First-principles data

CdSnSbAs (Cc) was studied in GW (G0W0@HSE06), where its calculated Eg^dir equals 0.20 eV.